According to B3LYP, BeHgGe2P4 (space group Aem2, #39) has a calculated band gap of 1.68 eV.
At the DD-r²SCANH level, SrY2Cl8 (space group P4/mmm, #123) shows a calculated band gap of 6.01 eV.
According to HISS, Ir7Ni2 (space group P-31m, #162) (lattice fixed to that of Co7Ni2) has a calculated band gap of 0.00 eV.
At the rev-vdW-DF2 level, C16H4F10N4 (space group P-1, #2) shows a calculated band gap of 2.07 eV.